At the r2SCAN+rVV10 level, MgZnSi2P4 in I-4, No. 82 shows a volumetric mass density of 2.83 g/cm^3, an E_hull (compound itself excluded from the hull) of 17 meV/atom and a cohesive energy (E_coh) of 3.85 eV per atom. According to Boltzmann equation in r2SCAN, LaAlTeO6 in P312, No. 149 (temperature: 300) has an isotropic average of the lattice thermal conductivity tensor at 300 K (Boltzmann transport, r2SCAN meta-GGA) of 8.30 W m-1 K-1, a κ_lat along the lowest-conductivity axis (T = 300 K, BTE, r²SCAN) of 7.26 W m-1 K-1, a κL anisotropy (max/min) at 300 K from the r²SCAN phonon BTE of 1.21, a mean ratio of phonon line width to phonon frequency at 300 K (DFT-BTE, r2SCAN) of 1.13 % and an off-diagonal fraction κOD/κL at 300 K (BTE, r2SCAN) of 2.22 %. At the r2SCAN+rVV10 level, Be3TeSe2 in Cmc2_1, No. 36 shows a mean atomic volume of 18.8 Å^3/atom. At the self-consistent phonons (a learned potential corrected by r2SCAN, on DFT's structure as the potential relaxed it when warm) level, YSc2Al9 in P4/mmm, No. 123 (temperature: 300) shows a lowest static mode wavenumber in the superlattice at 300 K from SCPH using an r2SCAN-corrected machine-learned force field of 60 cm^-1, a SCPH static frequency of the lowest cell-doubling phonon at 300 K with an r2SCAN-corrected MLIP of 60 cm^-1, a static frequency of the lowest-lying zone-centre optic mode at 300 K by SCPH with an interatomic potential corrected to the r2SCAN level of 117 cm^-1, an anharmonicity score σ^A with quantum zero-point fluctuations at 300 K from SCPH using an r2SCAN-corrected machine-learned potential of 0.15, a SCPH atomic volume at 300 K using an r2SCAN-corrected potential of 17.98 Å^3/atom and a vibrational contribution to the free energy at 300 K by SCPH with an interatomic potential corrected to the r2SCAN level of 11.0 meV/atom. At the r²SCAN level, Cu3Zn5Al3 in R3m shows a mean atomic volume of 13.7 Å^3/atom. At the r²SCAN level, the (11-2) face of Cu2CdSiTeSe3 in Cm, No. 8 shows a surface energy per unit area of 0.41 J m-2. At the r²SCAN level, TlLa2VMo2O12 in P-1, No. 2 shows a largest principal value of the lattice thermal conductivity tensor at 300 K calculated with the r²SCAN functional of 0.93 W m-1 K-1. According to HSE06, BaGa2SnO6 in P6_3/m, No. 176 has a calculated Eg^dir of 5.05 eV and a volumetric mass density of 5.50 g/cm^3. At the r2SCAN+rVV10 level, GaAlTe2 in R3m, No. 160 (temperature: 300) shows a lattice thermal conductivity along the most conductive direction at 300 K (BTE, r2SCAN) of 18.57 W m-1 K-1, a directionally averaged lattice thermal conductivity κl at 300 K for a monoisotopic composition (Peierls–Boltzmann equation, r2SCAN) of 13.60 W m-1 K-1, a four-phonon scattering fraction for heat-carrying modes at 300 K from the Boltzmann transport equation with r2SCAN of 11.1 %, a Λ50 at 300 K (phonon BTE, r2SCAN) of 99.7 nm, a r2SCAN phonon thermal conductivity in the a direction at 300 K from Boltzmann transport theory of 18.57 W m-1 K-1 and a κ_lat,b (300 K, BTE, r2SCAN) of 18.57 W m-1 K-1. At the HSE06 level, PrEu2TaO6 in P21/c shows a mean atomic volume of 14.8 Å^3/atom. At the r2SCAN+rVV10 level, the (211) face of (SF3)(BF4) in I-42m, No. 121 shows a surface energy per unit area of 0.06 J m-2. At the HSE06 level, Na2PbNiO4 in C2/c, No. 15 (temperature: 300) shows a relative contribution of four-phonon processes to the scattering of heat-carrying modes at 300 K, from the Boltzmann transport equation with HSE06 of 14.5 % and a thermal-conductivity-weighted median phonon mean free path at 300 K from HSE06 BTE calculations of 33.6 nm. At the r²SCAN level, Hf2(CN2)N2 in P-3m1, No. 164 shows a volumetric mass density of 8.20 g/cm^3, an E_hull (compound itself excluded from the hull) of -41 meV/atom and a cohesive energy (E_coh) of 6.94 eV per atom. According to DD-r2SCANH with spin-orbit coupling, Cu2AuTaTe4 in P-42m, No. 111 has an excess of the smallest direct bandgap over the fundamental bandgap at the DD-r2SCANH level of 0.63 eV. According to r²SCAN, the (101) face of BaPbLa2Ga2O8 in P2_1, No. 4 has a surface energy per unit area of 0.97 J m-2. According to r²SCAN, the (011) face of Mg2ReC2 in Pnma, No. 62 has a surface energy per unit area of 1.20 J m-2. At the r²SCAN level, PbCd2TiO6 in R3 shows an E_form of -1.80 eV per atom. At the r²SCAN level, Y2Sc3Se5 in P3m1, No. 156 shows a total magnetic moment per atom of 0.00 μB/atom. At the r²SCAN level, the (101) face of Ga2SiO5 in P-1, No. 2 shows a surface energy per unit area of 1.11 J m-2. According to r2SCAN+rVV10, CsRbSnSiTe4 in P2_1/c, No. 14 has a rigidity modulus of 8 GPa and a modulus of elasticity of 21 GPa. According to r²SCAN, NiFe2AlTe2 in P6_3/mmc, No. 194 has a ρλ product of 46.9 10⁻¹⁶ Ω m², a resistivity times electron mean free path along the axis where the product is smallest of 33.2 10⁻¹⁶ Ω m², a worst-axis ρλ product of 272.3 10⁻¹⁶ Ω m² and a signed spin polarisation of the current (majority +, minority −) of 0.00 %. At the r²SCAN level, ScMo2C2H in Imm2, No. 44 shows an E_form of -0.40 eV per atom. At the HSE06, with a core hole and no reference level, InWO4 in P-3m1, No. 164 (element: O) shows a mean O 1s core-level binding energy from HSE06 core-hole calculations of 527.99 eV. At the r²SCAN level, Mo3Tc2Si3 in P63/mcm shows a rigidity modulus of 125 GPa and a modulus of elasticity of 324 GPa. According to r²SCAN, Ca8MgNiPtCd in Imm2 has a B0 of 31 GPa. At the the Bethe-Salpeter equation for an X-ray absorption spectrum (on r2SCAN's bands) level, SrCa(O2)2 in C2/m shows a BSE absorption cross-section at the first O K-edge peak of 5.25 Mb. According to Boltzmann equation in PET-MAD, on a structure that the potential relaxed and DFT didn't, MgCdS2 in R3m, No. 160 (temperature: 300) has a phonon mean free path at 50% cumulative lattice thermal conductivity at 300 K (BTE, machine-learning potential) of 32.9 nm, a κph(300 K) along a from Boltzmann transport with a machine-learned force field of 10.54 W m-1 K-1, a κ_lat along the b axis at 300 K from the phonon Boltzmann equation with a machine-learned potential of 10.54 W m-1 K-1 and a κph ∥ c (300 K, BTE, ML potential) of 3.93 W m-1 K-1. At the r2SCAN+U level, Ag4NiMnAl2O8 in P2/m, No. 10 (temperature: 300) shows a 4-phonon to total scattering rate ratio τ_4ph⁻¹/τ_tot⁻¹ for heat-carrying modes (phonon BTE, r2SCAN+U, 300 K) of 15.7 % and a MFP above which phonons contribute half of κL at 300 K from the Boltzmann transport equation with r²SCAN+U of 40.7 nm. At the r²SCAN level, Bi4WO8Te in Ima2, No. 46 shows a mean atomic volume of 16.3 Å^3/atom. According to HSE06, TiO2 in C2/m has a calculated Eg^dir of 4.56 eV. In the lab, TiO2 (anatase, I41/amd) shows a smallest direct gap of 3.5 eV. At the r2SCAN+rVV10 level, Hg4Se3S in Pmn2_1, No. 31 shows a volumetric mass density of 7.91 g/cm^3, an E_hull (compound itself excluded from the hull) of 34 meV/atom, a cohesive energy (E_coh) of 1.99 eV per atom and a density of states at the Fermi energy of 0.01 per eV per atom. According to r²SCAN, the (01-12) face of Ca2Hf2ON3 in R-3m, No. 166 has a surface energy per unit area of 1.13 J m-2.